Simulation summary

Compound; Space group; Theory; Calculated Eg [eV]
WAgGa₂; P4/mmm; HSE06; 0.00